compound; symmetry; system; method; result
H1 Li1 Te1; Pmc21; +1.5% biaxial strain in the (100) plane; DFT (PBEsol); "maximum distance from Li to its first-shell neighbors 2.815 angstrom; out-of-plane strain normal to (100) -1.502 %"
Al3 Co1 Cu2 Li1 Sc1 Ta1; Pm; +0.8% biaxial strain in the (001) plane; r2SCAN meta-GGA; "maximum distance from Li to its first-shell neighbors 3.013 angstrom; out-of-plane strain normal to (001) -0.800 %"
Cd1 I3 Li1; C2/m; -0.8% uniaxial strain along [100]; HSE06+D3; maximum distance from Li to its first-shell neighbors 3.085 angstrom
β-Li3TaO4; C2/c; -3% uniaxial strain along [100]; HSE06 hybrid DFT; "maximum distance from Li to its first-shell neighbors 2.258 angstrom; strain averaged over the two transverse directions 1.101 %"
Ba2Li6In; P-3m1; +3% uniaxial strain along [0001], other dimensions held; r2SCAN meta-GGA; maximum distance from Li to its first-shell neighbors 3.986 angstrom
Al1 Ge1 Li1 O6 Si1; P2; -0.5% biaxial strain in the (010) plane; HSE06 hybrid DFT; "maximum distance from Li to its first-shell neighbors 2.001 angstrom; out-of-plane strain normal to (010) 0.710 %"
Cr1 Li1 S2; C2/m; at 6 GPa; DFT (PBEsol); "maximum distance from Li to its first-shell neighbors 2.481 angstrom; volume change -7.272 %"
Bi1 Li9 Sb2; Immm; -0.75% biaxial strain in the (001) plane; HSE06 hybrid DFT; "maximum distance from Li to its first-shell neighbors 3.326 angstrom; out-of-plane strain normal to (001) 0.125 %"
Cu1 Li7; Cmmm; -; DFT (PBEsol); maximum distance from Li to its first-shell neighbors 3.351 angstrom